the loss of one I atom from adsorbed Hf(NH)I$_{2}$ to the Hf/N-terminated HfN(100) surface, leaving Hf(NH)I* and I* was studied in rev-vdW-DF2 (remark: the program warned about an electronic state), where its transition-state Hf–I bond length for the bond being broken equals 3.60 Å, its transition-state imaginary-mode wavenumber with immobile slab atoms, sign dropped equals 27 cm^-1, its net atomic Bader charges summed over the adsorbate in the transition state equals -0.96 e and its ZPE(TS) − ZPE(reactant state) equals -0.01 eV.